First-principles data

| Formula | Space group | Functional | Result |
|---|---|---|---|
| NaBiTe2 | R-3m | PBEsol, quasi-harmonic to first order | average linear thermal expansion coefficient at room temperature (PBEsol) 22.3 10⁻⁶/K; mode-averaged Grüneisen parameter at room temperature calculated with the PBEsol functional 1.51; isochoric thermal pressure coefficient at room temperature calculated with the PBEsol functional 1.90 MPa/K |
| DyMgCu4 | F-43m | PBEsol, quasi-harmonic to first order | average linear thermal expansion coefficient at room temperature (PBEsol) 14.7 10⁻⁶/K; linear thermal expansivity α averaged from 300 K to 1000 K using the PBEsol functional 15.3 10⁻⁶/K; mode-averaged Grüneisen parameter at room temperature calculated with the PBEsol functional 1.75; isochoric thermal pressure coefficient at room temperature calculated with the PBEsol functional 4.63 MPa/K |
| Mg3Rh4As | Im-3m | PBEsol, quasi-harmonic to first order | average linear thermal expansion coefficient at room temperature (PBEsol) 13.2 10⁻⁶/K; linear thermal expansivity α averaged from 300 K to 1000 K using the PBEsol functional 14.0 10⁻⁶/K; mode-averaged Grüneisen parameter at room temperature calculated with the PBEsol functional 2.26; isochoric thermal pressure coefficient at room temperature calculated with the PBEsol functional 6.09 MPa/K |
| rock-salt yttrium monosulfide | Fm-3m | PBEsol, quasi-harmonic to first order | average linear thermal expansion coefficient at room temperature (PBEsol) 11.1 10⁻⁶/K; linear thermal expansivity α averaged from 300 K to 1000 K using the PBEsol functional 11.9 10⁻⁶/K; mode-averaged Grüneisen parameter at room temperature calculated with the PBEsol functional 1.79 |
| CsLiCl2 | P4/nmm | PBEsol, quasi-harmonic to first order | average linear thermal expansion coefficient at room temperature (PBEsol) 47.8 10⁻⁶/K; mode-averaged Grüneisen parameter at room temperature calculated with the PBEsol functional 1.86; isochoric thermal pressure coefficient at room temperature calculated with the PBEsol functional 2.63 MPa/K |